DFT results

r2SCAN predicts that Ti substituting for Si at the Σ3 (112)[1-10] symmetric tilt grain boundary in fluorite CoSi2 (substituting for Si 2.1 Å from the boundary plane, one solute atom per 1.04 nm²) (remark: not checked against measurements) has a segregation energy E_seg (zero: solute substituting in bulk CoSi₂, negative: bound) of -0.21 eV.